First-principles data

Ag$_2$ZnScF$_7$ (space group Imm2) by DFT-HSE06 => computed minimum direct energy gap 4.06 eV
BiIn$_2$S$_4$ (space group P4/nnc) by DFT-r2SCAN => magnetic moment per atom 0.00 μB/atom
Lu$_2$ZrO$_5$ (space group P$\bar{1}$) by DFT-r2SCAN => volume 13.1 Å³ per atom
Y$_5$Pd$_2$Te$_2$ (space group Cmce) by r²SCAN+rVV10 (remark: the magnetic order is undecided) => magnetic moment per atom 0.00 μB/atom
LaRh$_3$Ge$_2$ (space group P6/mmm) by r²SCAN+rVV10 => volume 17.3 Å³ per atom
SrZnO$_2$ (space group Pnma), gap: HSE06, wavelength: 589, thickness: 500 by r²SCAN with independent particles and HSE06's gap, at long wavelengths => long-wavelength refractive index (IPA) 1.90, long-wavelength birefringence in the independent-particle approximation 0.040
NaAlTi$_3$O$_8$ (space group Cm) by DFT-HSE06 => computed minimum direct energy gap 4.44 eV
Nb$_{15}$C$_8$As (space group Cm) by DFT-r2SCAN => density 7.61 g/cm^3, signed distance to the hull of all other phases (positive above) 170 meV atom⁻¹, E$_{coh}$ 7.14 eV per atom, density of states at the Fermi energy 0.31 per eV per atom
Sr$_2$RhCu (space group Amm2) by DFT-r2SCAN => volume 26.8 Å³ per atom
LiTi$_{63}$ (space group Fmm2) by DFT-r2SCAN => elastic shear modulus 52 GPa, Young's modulus (Y) 136 GPa
Ag$_{16}$PtIn$_{15}$Te$_{24}$Se$_8$ (space group P1) by r²SCAN+rVV10 => E$_f$ -0.33 eV per atom
NaTbGeO$_4$ (space group Pnma) by DFT-HSE06 (remark: 4f levels left out) => computed band-gap energy 5.46 eV
Zr$_4$Os$_2$N (space group Fd$\bar{3}$m) by DFT-r2SCAN => volume 17.0 Å³ per atom
Sc16Mo7PoO48 (space group Fmmm) by r²SCANh => computed band-gap energy 2.64 eV
Sc$_2$TiAs$_2$ (space group P4/nmm), without spin polarization by DFT-r2SCAN => density 5.00 g/cm^3, E$_{coh}$ 4.99 eV per atom, density of states at the Fermi energy 0.472 per eV per atom
Y3GaN (space group Pm-3m), (100) surface by DFT-r2SCAN => ΔE$_{ads}$ of undissociated H$_2$ at the r²SCAN level -0.29 eV